Measurements on InP (F-43m) find a hole mass of 0.4 m_e (averaged). We ran r2SCAN on zinc-blende InP and found that its hole effective mass mh* harmonically averaged over directions is 0.165 mₑ.

We ran PBE on YAl3O6 (#146) (remark: doubtful) and found that its hole effective mass mh* harmonically averaged over directions is 1.067 mₑ.